Calculated properties

Compound  Symmetry  System  Method  Remark  Result  measured
ordered AlAs₀.₅Sb₀.₅  P4̄m2  -  PBE  -  electron effective mass m* 0.11 mₑ  -
rock-salt rubidium chloride  Fm3̄m  -  r2SCAN  -  temperature of fusion (T_fus) 896.3 K  melting point = 715 °C, or 988 K
NbKS₃  R3m  -  GW (G0W0 from LDA)  -  calculated Eg (direct) 2.563 eV  -
AgK₂As  P6₃/mmc  -  PET-MAD-S 1.6 (machine-learned potential)  -  B0 17 GPa  -
Sr2CaF6  Immm  +2.4% biaxial strain in the (001) plane  r2SCAN0  -  calculated Eg (direct) 10.24 eV  -
GaIn₃Se₂S₂  P3m1  (0001) in-plane biaxial strain of -3%  PET-OMAD-S+D3(BJ) (machine-learned potential)  -  total energy per atom referenced to zero strain 14.38 meV atom⁻¹; mean in-plane stress σ∥ (positive = tensile) -3.242 GPa  -
Co₆GeSi₅  Pmm2  -  LAK  -  average DOS within approximately ±0.4 eV of the Fermi level 0.394 states/eV per atom; spin polarisation of the electronic states near the Fermi level -38.08 %; highest spin magnetic moment among all atomic sites 0.824 μ_B  -
LiAg3  Pm-3m  -  PBEsol+D3(BJ)  doubtful  average DOS within approximately ±0.2 eV of the Fermi level 0.323 states/eV per atom; mean magnitude of the group velocity on the Fermi surface 9.216 10⁵ m/s  -
MoCrB4  P6/mmm  +2.25% uniaxial strain along [1-100]  WC  -  average DOS within approximately ±0.4 eV of the Fermi level 0.472 states/eV per atom; highest spin magnetic moment among all atomic sites 1.879 μ_B  -
SbBr3  R-3  -  LDA  -  calculated Eg (direct) 2.189 eV  -
Ni  Fm-3m  -  PBEsol  -  average DOS within approximately ±0.2 eV of the Fermi level 1.616 states/eV per atom; mean magnitude of the group velocity on the Fermi surface 2.942 10⁵ m/s; spin polarisation of the electronic states near the Fermi level -79.19 %; G_VRH 110.7 GPa; Young's modulus (Voigt–Reuss–Hill average) 286.5 GPa; C11 323.4 GPa  shear modulus = 76 GPa (electroformed), Young's modulus = 210 GPa (approximate), C11 = 247 GPa (fcc, 300 K)
CuAlI4  -  sheet, -0.5% biaxial strain in its plane  HSE03  -  E_vac − E_CBM 4.20 eV  -
NbTaV₂O₈  Immm  ferromagnetically ordered  PBE  -  calculated VBM–CBM gap 0.00 eV  -
InAg₂Mg  Fm3̄m  -  r2SCAN+rVV10  -  average DOS within approximately ±0.2 eV of the Fermi level 0.198 states/eV per atom; mean magnitude of the group velocity on the Fermi surface 14.64 10⁵ m/s  -
Zr2HfGeSi2N8  Cm  -  MACE-MPA-0 (machine-learned potential)  -  atomic volume 12.0 Å³/atom  -
Al₃Ga₅P₄As₄  R3m  (101̄0) in-plane biaxial strain of -1%  MACE-MPA-0 (machine-learned potential)  -  atomic volume 21.9 Å³/atom  -
PbSiP₂  R3m  fixed PbSiAs₂ cell  PBE+D3(BJ)  -  average distance from each atom to its closest neighbor 2.371 Å; average P-site bond length (first coordination sphere) 2.357 Å  -
GeGaSbTe4  -  sheet  PBE  doubtful  WF 4.83 eV  -
SnNiAg₂  Fm3̄m  -  PBEsol  -  average DOS within approximately ±0.2 eV of the Fermi level 0.550 states/eV per atom; mean magnitude of the group velocity on the Fermi surface 5.888 10⁵ m/s  -
HgZn₅Se₂Te₄  P3m1  -  PET-MAD-S 1.6 (machine-learned potential)  -  G_VRH 22.54 GPa; Young's modulus (Voigt–Reuss–Hill average) 58.49 GPa; C11 77.31 GPa; C12 33.33 GPa; C13 28.38 GPa; C33 99.85 GPa  -
Ti₂LaKO₆  P4/mmm  +3% [100] uniaxial strain, lateral dimensions fixed  PET-OMat-S (machine-learned potential)  -  total energy per atom referenced to zero strain 9.068 meV atom⁻¹; uniaxial stress (+ tensile, − compressive) 7.532 GPa  -
ScCuSbCl  R3m  -  PBE+D3(BJ)  -  atomic volume 21.7 Å³/atom  -
ε-iron monosilicide  -  under 6 GPa  HSE06  doubtful: the step to a band edge, which was taken from another method's bands, may not hold here  calculated VBM–CBM gap 1.39 eV  FeSi (B20 (ε), P213) at ambient pressure: band gap = 0.05 eV
Sc₄O₄TeSe  Cmmm  -  LAK  doubtful: it includes the strain energy of another functional's geometry  formation energy -3.03 eV per atom  -